Relaxed structures from a DFT study of these cases:
- HfCl4 adsorbed on a full inhibitor layer of phenol (bound by phenol + OH* → C6H5O* + H2O; 4.1 per nm²) on amorphous SiO2 with 4.1 OH per nm²
- the reaction [C6H5O]* + HfCl4 → Cl* + [C6H5O]HfCl3 at a full inhibitor layer of phenol (bound by phenol + OH* → C6H5O* + H2O; 4.1 per nm²) on amorphous SiO2 with 4.1 OH per nm²
- HfCl4 adsorbed on a full inhibitor layer of phenol (bound by phenol + OH* → C6H5O* + H2O; 4.1 per nm²), less one molecule per cell, on amorphous SiO2 with 4.1 OH per nm²
- the reaction O-H* + HfCl4 → O-HfCl3* + HCl at a full inhibitor layer of phenol (bound by phenol + OH* → C6H5O* + H2O; 4.1 per nm²), less one molecule per cell, on amorphous SiO2 with 4.1 OH per nm²
- the reaction [C6H5O]* + HfCl4 → Cl* + [C6H5O]HfCl3 at a full inhibitor layer of phenol (bound by phenol + OH* → C6H5O* + H2O; 4.1 per nm²), less one molecule per cell, on amorphous SiO2 with 4.1 OH per nm²

They can include metastable forms and reference structures, such as a clean host or a free molecule. Learned potentials proposed many of the starting structures, and made any amorphous part.

A slab (C36Cl4H36HfO60Si29), relaxed in r2SCAN+rVV10 with the first 34 atoms held:
166
Lattice="12.0481 0 0 -0.1842 12.0409 0 0 0 30" pbc="T T F"
H 6.495 8.504 6
H 1.397 2.37 6.221
H 5.891 4.253 6.189
H 11.44 11.547 6.236
O 0.269 11.591 6.618
O 0.771 2.226 6.933
O 8.161 3.645 7.092
H 10.633 4.226 7.212
Si 6.606 3.958 7.436
Si 6.571 8.685 7.449
Si 0.771 0.764 7.654
O 7.192 10.182 7.744
H 2.94 4.14 7.884
Si 9.444 3.98 8.027
O 5.941 2.668 8.148
O 7.549 7.546 8.092
O 5.076 8.57 8.086
O 2.237 0.405 8.21
O 6.488 5.182 8.481
O 9.145 0.083 8.704
O 11.695 0.874 8.784
O 9.067 5.368 8.81
O 3.884 10.753 8.875
O 9.703 2.679 8.951
Si 7.654 6.183 8.968
Si 7.948 10.878 9.001
Si 3.326 0.06 9.346
Si 10.2 1.178 9.301
Si 4.285 9.267 9.312
O 8.806 9.659 9.647
O 2.968 8.441 9.835
O 6.863 11.426 10.101
O 5.329 9.28 10.562
O 2.308 11.819 10.685
Si 3.006 4.312 9.327
O 3.022 5.905 9.454
O 4.468 1.164 9.659
Si 5.351 2.518 9.658
O 4.367 3.744 9.989
O 1.785 3.638 10.156
O 7.349 6.429 10.533
Si 2.845 7.024 10.577
O 6.518 2.629 10.786
O 10.322 1.099 10.91
Si 9.225 9.501 11.208
O 1.388 6.778 11.258
O 10.692 10.09 11.472
O 11.724 3.256 11.554
O 4.131 7.027 11.58
O 9.015 3.186 11.747
Si 1.29 3.342 11.67
O 9.054 7.984 11.71
Si 7.112 11.472 11.711
Si 10.425 2.376 11.916
Si 4.984 8.385 11.917
Si 7.584 2.45 11.988
Si 7.722 7.088 11.954
Si 2.028 0.32 12.131
O 7.898 0.87 12.089
O 8.206 10.374 12.092
O 2.003 1.963 12.203
O 0.327 11.9 12.37
O 6.436 7.946 12.486
O 1.635 4.606 12.66
Si 1.122 6.163 12.745
O 5.884 11.211 12.732
Si 11.394 10.703 12.794
O 3.989 9.236 12.866
O 8.114 5.99 13.08
O 2.791 11.629 13.225
O 10.643 1.902 13.438
O 11.66 6.181 13.374
O 0.185 9.449 13.365
O 7.066 2.846 13.474
O 1.875 7.277 13.667
O 10.327 11.357 13.848
H 6.156 4.953 13.852
Si 3.367 10.281 13.938
H 3.93 3.978 14.046
Si 1.115 8.556 14.344
Si 5.926 11.279 14.371
Si 10.175 0.78 14.502
H 0.95 1.742 14.458
C 5.449 5.396 14.537
C 4.187 4.835 14.658
Si 8.342 6.22 14.674
O 6.104 0.776 14.811
Si 7.226 1.931 14.82
O 8.645 1.135 14.891
Si 11.251 6.624 14.905
O 9.7 7.075 14.916
O 2.256 9.556 14.87
O 7.202 10.436 14.903
O 4.552 10.678 14.944
H 3.313 1.756 15.222
C 5.8 6.493 15.319
O 7.065 7.045 15.267
C 1.212 1.381 15.443
O 8.568 4.799 15.425
O 0.085 7.904 15.412
C 3.267 5.367 15.546
H 9.618 9.863 15.514
H 2.281 4.931 15.635
O 10.943 0.913 15.923
C 2.531 1.408 15.887
O 11.62 5.358 15.861
O 6.848 2.871 16.07
C 4.877 7.045 16.203
C 7.607 10.133 16.18
C 0.211 0.922 16.294
C 3.614 6.473 16.311
C 8.954 9.843 16.366
H 9.957 2.944 16.522
C 8.735 4.674 16.798
H 5.169 7.898 16.804
H 1.121 3.605 16.969
H 2.891 6.893 17.002
H 5.673 10.325 17.11
C 2.85 1 17.177
C 9.487 3.597 17.244
C -0.064 5.382 17.188
C 6.367 2.553 17.311
C 6.722 10.09 17.255
H 5.171 4.327 17.355
H 7.559 6.391 17.381
H 7.514 0.746 17.531
H 3.877 1.028 17.52
C 0.517 0.516 17.589
C 0.788 4.381 17.647
C 9.421 9.522 17.633
C 8.146 5.544 17.711
H 10.792 7.091 17.706
H 10.479 9.32 17.767
C 5.473 3.44 17.899
C 1.835 0.565 18.024
C 6.789 1.412 17.986
C 11.496 6.347 18.058
H 11.764 0.171 18.232
Cl 1.643 9.126 18.235
C 7.2 9.742 18.514
C 9.632 3.369 18.603
C 8.547 9.461 18.713
H 10.222 2.523 18.935
H 2.077 0.257 19.034
C 1.183 4.377 18.976
C 8.305 5.308 19.073
C 4.991 3.171 19.172
C 6.289 1.151 19.255
H 1.845 3.593 19.322
H 6.508 9.7 19.347
C 11.886 6.325 19.391
C 9.036 4.221 19.528
H 4.298 3.867 19.631
H 8.91 9.199 19.699
H 6.619 0.261 19.778
H 7.834 5.984 19.778
C 5.39 2.026 19.854
C 0.72 5.354 19.855
Cl 4.288 6.902 19.869
H 11.479 7.062 20.072
Hf 2.774 8.614 20.166
H 9.148 4.04 20.589
Cl 4.006 10.504 20.637
H 5.009 1.82 20.847
H 1.012 5.337 20.898
Cl 1.396 8.299 21.995

A slab (C36Cl4H36HfO60Si29), relaxed in r2SCAN+rVV10 with the first 34 atoms held:
166
Lattice="12.0481 0 0 -0.1842 12.0409 0 0 0 30" pbc="T T F"
H 6.495 8.504 6
H 1.397 2.37 6.221
H 5.891 4.253 6.189
H 11.44 11.547 6.236
O 0.269 11.591 6.618
O 0.771 2.226 6.933
O 8.161 3.645 7.092
H 10.633 4.226 7.212
Si 6.606 3.958 7.436
Si 6.571 8.685 7.449
Si 0.771 0.764 7.654
O 7.192 10.182 7.744
H 2.94 4.14 7.884
Si 9.444 3.98 8.027
O 5.941 2.668 8.148
O 7.549 7.546 8.092
O 5.076 8.57 8.086
O 2.237 0.405 8.21
O 6.488 5.182 8.481
O 9.145 0.083 8.704
O 11.695 0.874 8.784
O 9.067 5.368 8.81
O 3.884 10.753 8.875
O 9.703 2.679 8.951
Si 7.654 6.183 8.968
Si 7.948 10.878 9.001
Si 3.326 0.06 9.346
Si 10.2 1.178 9.301
Si 4.285 9.267 9.312
O 8.806 9.659 9.647
O 2.968 8.441 9.835
O 6.863 11.426 10.101
O 5.329 9.28 10.562
O 2.308 11.819 10.685
Si 3.004 4.312 9.328
O 3.014 5.906 9.456
O 4.467 1.165 9.659
Si 5.35 2.519 9.659
O 4.366 3.746 9.987
O 1.784 3.636 10.157
O 7.35 6.429 10.534
Si 2.844 7.025 10.58
O 6.518 2.632 10.787
O 10.32 1.097 10.91
Si 9.225 9.5 11.208
O 1.39 6.784 11.267
O 10.694 10.085 11.471
O 11.723 3.253 11.552
O 4.133 7.026 11.578
O 9.016 3.184 11.748
Si 1.288 3.341 11.671
O 9.053 7.983 11.709
Si 7.112 11.471 11.711
Si 10.425 2.372 11.917
Si 4.984 8.385 11.917
Si 7.583 2.45 11.989
Si 7.721 7.086 11.955
Si 2.027 0.319 12.131
O 7.895 0.87 12.088
O 8.208 10.375 12.091
O 2.002 1.962 12.203
O 0.326 11.898 12.364
O 6.436 7.947 12.485
O 1.63 4.606 12.661
O 5.883 11.208 12.73
Si 1.121 6.163 12.751
Si 11.399 10.697 12.79
O 3.987 9.236 12.866
O 8.112 5.989 13.081
O 2.79 11.627 13.224
O 10.646 1.894 13.438
O 11.657 6.189 13.373
O 0.199 9.445 13.353
O 7.069 2.845 13.477
O 1.878 7.267 13.683
H 6.143 4.97 13.822
O 10.334 11.348 13.846
Si 3.366 10.28 13.939
H 3.929 3.971 14.026
Si 1.117 8.554 14.347
Si 5.926 11.276 14.369
Si 10.178 0.771 14.5
H 0.951 1.719 14.453
C 5.443 5.39 14.527
C 4.188 4.816 14.654
Si 8.339 6.218 14.676
O 6.106 0.773 14.809
Si 7.23 1.926 14.82
O 8.648 1.125 14.885
Si 11.245 6.631 14.905
O 9.693 7.079 14.913
O 2.257 9.555 14.872
O 7.2 10.428 14.897
O 4.551 10.678 14.944
H 3.316 1.731 15.214
C 5.796 6.471 15.33
O 7.056 7.035 15.27
C 1.214 1.358 15.438
O 8.573 4.798 15.429
O 0.075 7.914 15.411
H 9.621 9.873 15.506
C 3.276 5.319 15.568
H 2.297 4.869 15.664
O 10.944 0.904 15.923
C 2.533 1.385 15.88
O 11.612 5.365 15.858
O 6.861 2.863 16.075
C 4.883 6.994 16.241
C 7.607 10.118 16.171
C 0.213 0.906 16.292
C 3.626 6.41 16.354
C 8.957 9.841 16.357
H 9.923 2.915 16.527
C 8.753 4.681 16.8
H 1.047 3.541 16.933
H 5.177 7.835 16.857
H 2.912 6.805 17.069
H 5.671 10.283 17.098
C 2.853 0.981 17.17
C 9.483 3.589 17.248
C -0.045 5.372 17.177
C 6.721 10.058 17.244
C 6.382 2.534 17.314
H 5.201 4.317 17.384
H 7.639 6.44 17.383
H 7.513 0.714 17.509
H 3.881 1.009 17.512
C 0.519 0.504 17.588
C 0.767 4.331 17.619
C 9.426 9.516 17.621
C 8.205 5.579 17.712
H 10.907 7.136 17.721
H 10.485 9.326 17.755
C 5.496 3.421 17.915
C 1.838 0.554 18.02
C 6.794 1.38 17.973
C 11.581 6.359 18.057
H 11.767 0.168 18.236
Cl 1.831 9.135 18.313
C 7.202 9.707 18.501
C 9.641 3.372 18.607
C 8.552 9.439 18.7
H 10.211 2.513 18.94
C 1.19 4.306 18.939
H 2.079 0.252 19.033
C 8.379 5.354 19.075
C 6.29 1.103 19.237
C 5.01 3.136 19.184
H 1.822 3.49 19.269
H 6.511 9.65 19.334
C -0.048 6.317 19.381
C 9.086 4.251 19.531
H 6.609 0.201 19.746
H 4.322 3.831 19.652
H 8.916 9.175 19.686
C 5.398 1.977 19.848
C 0.794 5.303 19.827
H 7.943 6.054 19.778
Cl 4.384 6.85 19.967
H 11.643 7.073 20.071
Hf 2.893 8.579 20.272
H 9.209 4.079 20.593
H 5.012 1.758 20.836
Cl 4.137 10.436 20.837
H 1.107 5.269 20.864
Cl 1.452 8.215 22.042

A slab (C36Cl4H36HfO60Si29), relaxed in r2SCAN+rVV10 with the first 34 atoms held:
166
Lattice="12.0481 0 0 -0.1842 12.0409 0 0 0 30" pbc="T T F"
H 6.495 8.504 6
H 1.397 2.37 6.221
H 5.891 4.253 6.189
H 11.44 11.547 6.236
O 0.269 11.591 6.618
O 0.771 2.226 6.933
O 8.161 3.645 7.092
H 10.633 4.226 7.212
Si 6.606 3.958 7.436
Si 6.571 8.685 7.449
Si 0.771 0.764 7.654
O 7.192 10.182 7.744
H 2.94 4.14 7.884
Si 9.444 3.98 8.027
O 5.941 2.668 8.148
O 7.549 7.546 8.092
O 5.076 8.57 8.086
O 2.237 0.405 8.21
O 6.488 5.182 8.481
O 9.145 0.083 8.704
O 11.695 0.874 8.784
O 9.067 5.368 8.81
O 3.884 10.753 8.875
O 9.703 2.679 8.951
Si 7.654 6.183 8.968
Si 7.948 10.878 9.001
Si 3.326 0.06 9.346
Si 10.2 1.178 9.301
Si 4.285 9.267 9.312
O 8.806 9.659 9.647
O 2.968 8.441 9.835
O 6.863 11.426 10.101
O 5.329 9.28 10.562
O 2.308 11.819 10.685
Si 3.007 4.312 9.327
O 3.022 5.907 9.452
O 4.468 1.164 9.66
Si 5.351 2.519 9.659
O 4.366 3.745 9.99
O 1.784 3.639 10.155
O 7.349 6.43 10.534
Si 2.846 7.024 10.577
O 6.518 2.631 10.788
O 10.321 1.098 10.91
Si 9.225 9.501 11.209
O 1.39 6.777 11.262
O 10.693 10.087 11.472
O 11.723 3.256 11.551
O 4.133 7.026 11.579
O 9.016 3.186 11.749
Si 1.289 3.342 11.669
O 9.054 7.984 11.711
Si 7.112 11.472 11.711
Si 10.426 2.374 11.916
Si 4.985 8.386 11.918
Si 7.584 2.45 11.991
Si 7.722 7.086 11.955
Si 2.027 0.32 12.131
O 7.897 0.871 12.089
O 8.207 10.375 12.092
O 2.003 1.963 12.203
O 0.325 11.901 12.368
O 6.437 7.946 12.487
O 1.634 4.604 12.663
Si 1.124 6.162 12.748
O 5.883 11.21 12.733
Si 11.398 10.699 12.793
O 3.988 9.238 12.865
O 8.114 5.987 13.08
O 2.789 11.629 13.227
O 10.648 1.896 13.436
O 11.661 6.181 13.375
O 0.196 9.447 13.356
O 7.07 2.845 13.479
O 1.879 7.273 13.674
H 6.135 4.972 13.826
Si 3.367 10.282 13.94
O 10.333 11.349 13.851
H 3.908 4 14.03
Si 1.117 8.555 14.346
Si 5.928 11.277 14.372
Si 10.181 0.775 14.502
H 0.948 1.805 14.473
C 5.438 5.403 14.529
C 4.176 4.844 14.655
Si 8.343 6.215 14.674
O 6.109 0.774 14.815
Si 7.232 1.928 14.823
O 8.651 1.129 14.889
Si 11.251 6.626 14.906
O 9.698 7.075 14.917
O 2.258 9.555 14.873
O 7.202 10.43 14.903
O 4.552 10.679 14.945
H 3.314 1.815 15.23
C 5.801 6.484 15.328
O 7.065 7.038 15.27
C 1.216 1.416 15.447
O 8.574 4.794 15.424
O 0.08 7.911 15.411
H 9.618 9.882 15.549
C 3.266 5.362 15.564
H 2.281 4.927 15.656
O 10.952 0.914 15.921
C 2.536 1.441 15.887
O 11.624 5.361 15.863
O 6.861 2.865 16.076
C 4.891 7.022 16.233
C 7.595 10.132 16.185
C 0.222 0.924 16.287
C 3.627 6.453 16.345
C 8.942 9.856 16.391
H 9.956 2.931 16.516
C 8.746 4.668 16.796
H 5.194 7.862 16.847
H 1.11 3.605 16.988
H 2.914 6.862 17.053
H 5.646 10.303 17.087
C 2.863 0.998 17.163
C 9.493 3.587 17.239
C -0.068 5.389 17.192
C 6.695 10.081 17.248
C 6.37 2.553 17.314
H 5.186 4.335 17.342
H 7.586 6.394 17.384
H 3.89 1.024 17.503
C 0.536 0.485 17.569
H 7.502 0.739 17.551
C 0.775 4.385 17.661
C 8.167 5.543 17.711
H 10.792 7.104 17.695
C 9.394 9.542 17.665
H 10.452 9.353 17.816
C 5.476 3.448 17.891
C 1.855 0.533 18.001
C 6.777 1.413 17.997
C 11.49 6.358 18.055
H 11.788 0.115 18.205
Cl 1.62 9.121 18.245
C 7.159 9.741 18.514
C 9.64 3.357 18.598
C 8.505 9.476 18.733
H 10.224 2.506 18.928
H 2.102 0.198 19.001
C 1.16 4.384 18.993
C 8.33 5.306 19.073
C 4.978 3.187 19.16
C 6.263 1.159 19.262
H 1.815 3.596 19.347
H 6.455 9.693 19.337
C 11.87 6.338 19.391
C 9.054 4.213 19.525
H 4.285 3.888 19.608
H 8.857 9.221 19.726
H 6.582 0.269 19.792
C 5.363 2.041 19.849
H 7.868 5.987 19.779
C 0.694 5.365 19.865
Cl 4.226 6.908 19.932
H 11.459 7.08 20.066
Hf 2.721 8.632 20.199
H 9.167 4.031 20.586
Cl 3.959 10.519 20.672
H 4.97 1.84 20.838
H 0.975 5.346 20.911
Cl 1.317 8.335 22.01

A slab (C36H36O60Si29), relaxed in r2SCAN+rVV10 with the first 34 atoms held:
161
Lattice="12.0481 0 0 -0.1842 12.0409 0 0 0 27.5" pbc="T T F"
H 6.495 8.504 6
H 1.397 2.37 6.221
H 5.891 4.253 6.189
H 11.44 11.547 6.235
O 0.269 11.591 6.618
O 0.771 2.226 6.933
O 8.161 3.645 7.092
H 10.633 4.226 7.212
Si 6.606 3.958 7.436
Si 6.571 8.685 7.449
Si 0.771 0.764 7.654
O 7.192 10.182 7.743
H 2.94 4.14 7.884
Si 9.444 3.98 8.027
O 5.941 2.668 8.148
O 7.549 7.546 8.092
O 5.076 8.57 8.086
O 2.237 0.405 8.21
O 6.488 5.182 8.481
O 9.145 0.083 8.704
O 11.695 0.874 8.784
O 9.067 5.368 8.81
O 3.884 10.753 8.875
O 9.703 2.679 8.951
Si 7.654 6.183 8.968
Si 7.948 10.878 9
Si 3.326 0.06 9.347
Si 10.2 1.178 9.301
Si 4.285 9.267 9.312
O 8.806 9.659 9.647
O 2.968 8.441 9.835
O 6.863 11.426 10.101
O 5.329 9.28 10.562
O 2.308 11.819 10.685
Si 3.007 4.311 9.328
O 3.021 5.906 9.45
O 4.468 1.165 9.659
Si 5.352 2.518 9.659
O 4.368 3.745 9.989
O 1.787 3.639 10.16
O 7.349 6.429 10.534
Si 2.847 7.023 10.576
O 6.521 2.63 10.785
O 10.322 1.097 10.91
Si 9.227 9.498 11.207
O 1.393 6.775 11.262
O 10.699 10.076 11.468
O 11.725 3.255 11.556
O 4.135 7.024 11.576
O 9.018 3.185 11.749
Si 1.291 3.339 11.674
O 9.051 7.982 11.712
Si 7.116 11.473 11.709
Si 10.428 2.372 11.917
Si 4.984 8.384 11.916
Si 7.585 2.453 11.99
Si 7.718 7.086 11.957
Si 2.028 0.317 12.134
O 7.896 0.872 12.093
O 8.212 10.377 12.088
O 2.001 1.959 12.206
O 0.329 11.89 12.374
O 6.435 7.948 12.488
O 1.638 4.601 12.667
Si 1.129 6.16 12.749
O 5.884 11.208 12.724
Si 11.398 10.69 12.791
O 3.986 9.232 12.864
O 8.101 5.99 13.087
O 2.796 11.624 13.223
O 10.647 1.888 13.435
O 11.667 6.184 13.375
O 0.191 9.438 13.365
O 7.068 2.853 13.476
O 1.885 7.27 13.675
O 10.319 11.339 13.835
H 6.074 5.01 13.885
Si 3.37 10.277 13.938
H 3.823 4.102 14.157
Si 1.122 8.551 14.349
Si 5.932 11.28 14.361
Si 10.175 0.762 14.493
H 0.949 1.961 14.593
C 5.407 5.462 14.604
Si 8.348 6.219 14.678
O 6.109 0.776 14.803
Si 7.23 1.932 14.818
C 4.132 4.941 14.769
O 8.653 1.137 14.894
Si 11.258 6.621 14.909
O 9.707 7.072 14.91
O 2.262 9.554 14.873
O 7.215 10.446 14.89
O 4.563 10.67 14.938
H 3.329 1.806 15.294
O 7.092 7.059 15.292
O 8.573 4.792 15.419
C 5.819 6.535 15.389
O 0.093 7.9 15.419
C 1.232 1.382 15.464
H 9.616 9.821 15.521
C 3.264 5.487 15.702
H 2.273 5.074 15.83
O 10.967 0.874 15.904
C 2.56 1.308 15.874
O 11.609 5.351 15.859
O 6.847 2.866 16.07
C 0.248 0.747 16.215
C 7.607 10.143 16.17
C 4.952 7.098 16.321
C 8.945 9.819 16.367
H 9.935 2.896 16.479
C 3.675 6.569 16.473
C 8.762 4.654 16.787
H 0.944 3.437 16.871
H 5.297 7.93 16.921
C 2.906 0.609 17.024
H 5.673 10.386 17.084
C 9.492 3.554 17.212
C -0.035 5.316 17.174
H 2.999 6.997 17.206
C 6.715 10.13 17.239
H 3.94 0.572 17.345
C 6.35 2.539 17.302
H 5.096 4.271 17.305
C 0.582 0.036 17.363
H 7.653 6.402 17.402
H 7.554 0.777 17.563
C 0.713 4.218 17.582
C 9.389 9.483 17.637
C 8.219 5.535 17.716
H 11.05 7.141 17.762
H 10.438 9.246 17.779
C 1.728 12.013 17.761
C 5.413 3.399 17.863
H 11.656 11.603 17.932
C 6.796 1.42 17.996
C 11.672 6.313 18.077
C 7.171 9.771 18.502
C 9.654 3.311 18.566
C 8.507 9.449 18.712
H 1.989 11.466 18.659
H 10.225 2.444 18.88
C 1.14 4.13 18.899
C 4.911 3.126 19.127
C 8.397 5.285 19.074
H 1.719 3.266 19.205
C 6.279 1.155 19.259
H 6.47 9.746 19.328
C 0.059 6.216 19.393
C 9.102 4.172 19.508
H 4.184 3.802 19.561
H 8.855 9.174 19.699
H 6.633 0.285 19.8
C 5.337 2.003 19.829
C 0.821 5.131 19.81
H 7.963 5.971 19.792
H 11.832 6.991 20.099
H 9.227 3.98 20.566
H 4.944 1.795 20.817
H 1.152 5.061 20.839

A slab (C36Cl4H36HfO60Si29), relaxed in r2SCAN+rVV10 with the first 34 atoms held:
166
Lattice="12.0481 0 0 -0.1842 12.0409 0 0 0 30" pbc="T T F"
H 6.495 8.504 6
H 1.397 2.37 6.221
H 5.891 4.253 6.189
H 11.44 11.547 6.236
O 0.269 11.591 6.618
O 0.771 2.226 6.933
O 8.161 3.645 7.092
H 10.633 4.226 7.212
Si 6.606 3.958 7.436
Si 6.571 8.685 7.449
Si 0.771 0.764 7.654
O 7.192 10.182 7.744
H 2.94 4.14 7.884
Si 9.444 3.98 8.027
O 5.941 2.668 8.148
O 7.549 7.546 8.092
O 5.076 8.57 8.086
O 2.237 0.405 8.21
O 6.488 5.182 8.481
O 9.145 0.083 8.704
O 11.695 0.874 8.784
O 9.067 5.368 8.81
O 3.884 10.753 8.875
O 9.703 2.679 8.951
Si 7.654 6.183 8.968
Si 7.948 10.878 9.001
Si 3.326 0.06 9.346
Si 10.2 1.178 9.301
Si 4.285 9.267 9.312
O 8.806 9.659 9.647
O 2.968 8.441 9.835
O 6.863 11.426 10.101
O 5.329 9.28 10.562
O 2.308 11.819 10.685
Si 2.998 4.314 9.326
O 3.013 5.908 9.446
O 4.469 1.165 9.659
Si 5.347 2.523 9.661
O 4.359 3.747 9.985
O 1.775 3.647 10.158
O 7.361 6.422 10.54
Si 2.842 7.022 10.575
O 6.5 2.645 10.808
O 10.304 1.091 10.91
Si 9.239 9.504 11.205
O 1.387 6.77 11.262
O 10.711 10.08 11.462
O 11.72 3.246 11.558
O 4.134 7.018 11.57
O 9.006 3.186 11.733
Si 1.287 3.337 11.673
O 9.051 7.991 11.717
Si 7.121 11.47 11.704
Si 10.414 2.372 11.909
Si 4.98 8.382 11.91
Si 7.571 2.469 12.007
Si 7.721 7.089 11.961
Si 2.026 0.325 12.134
O 7.85 0.882 12.124
O 8.246 10.406 12.086
O 2.01 1.965 12.196
O 0.319 11.918 12.371
O 6.433 7.952 12.477
O 1.63 4.598 12.67
O 5.894 11.128 12.696
Si 1.122 6.156 12.751
O 3.964 9.228 12.841
Si 11.404 10.703 12.787
O 8.1 6.007 13.113
O 2.783 11.628 13.232
O 0.229 9.462 13.332
O 10.609 1.891 13.428
O 11.667 6.17 13.397
O 7.111 2.89 13.516
O 1.882 7.267 13.668
O 10.326 11.335 13.848
H 6.031 5.161 13.873
Si 3.37 10.276 13.923
H 3.796 4.253 14.216
Si 1.134 8.562 14.327
Si 5.938 11.253 14.325
Si 10.177 0.763 14.496
C 5.383 5.618 14.608
O 6.1 0.773 14.668
Si 8.323 6.307 14.7
Si 7.232 1.903 14.816
C 4.118 5.094 14.819
O 8.658 1.128 14.939
H 0.736 2.63 14.938
Si 11.258 6.655 14.917
O 9.712 7.116 14.902
O 2.281 9.542 14.869
O 7.226 10.483 14.934
O 4.576 10.65 14.914
O 7.083 7.226 15.228
H 3.184 2.546 15.401
C 5.809 6.708 15.362
O 0.086 7.949 15.392
C 1.169 1.816 15.509
O 8.468 4.935 15.566
H 9.525 9.704 15.749
C 2.532 1.769 15.782
C 3.276 5.645 15.771
O 11.022 0.913 15.872
H 2.293 5.226 15.938
O 11.621 5.434 15.929
C 0.339 0.823 16.023
C 4.961 7.289 16.301
C 7.521 10.247 16.256
Cl 6.648 2.807 16.519
C 3.696 6.749 16.503
C 3.062 0.746 16.557
C 8.809 9.815 16.553
H 4.124 0.73 16.768
H 9.936 3.223 16.827
C 0.682 11.812 16.765
C 8.695 4.966 16.943
H 5.314 8.138 16.874
H 5.575 10.738 17.043
C 2.044 11.785 17.037
H 0.021 11.032 17.126
H 0.98 3.646 17.151
C -0.018 5.537 17.246
H 3.039 7.183 17.249
C 6.578 10.4 17.271
H 7.497 6.712 17.368
C 9.488 3.962 17.483
H 11.038 7.396 17.64
H 2.454 10.966 17.617
C 0.741 4.499 17.77
C 8.122 5.928 17.769
C 9.137 9.507 17.865
C 11.675 6.619 18.04
H 8.292 0.824 18.061
H 10.145 9.188 18.1
H 10.641 0.088 18.191
C 6.922 10.075 18.579
C 9.716 3.928 18.85
Cl 4.927 4.518 18.936
C 8.196 9.62 18.883
C 8.839 0.885 18.993
C 10.161 0.473 19.079
C 1.165 4.559 19.09
C 8.344 5.871 19.141
H 10.363 3.165 19.26
C 0.059 6.671 19.359
H 6.182 10.191 19.363
H 1.752 3.74 19.49
C 9.138 4.874 19.689
H 7.885 6.622 19.773
C 0.836 5.648 19.889
H 8.467 9.387 19.905
O 6.949 1.869 20.04
H 11.819 7.513 19.978
C 8.226 1.411 20.12
Cl 3.599 1.204 20.221
H 11.899 0.259 20.325
C 10.863 0.574 20.274
Hf 5.325 2.757 20.383
H 9.325 4.841 20.755
H 1.171 5.693 20.918
C 8.908 1.511 21.33
C 10.229 1.09 21.4
H 8.402 1.931 22.191
H 10.765 1.173 22.338
Cl 5.433 3.572 22.552
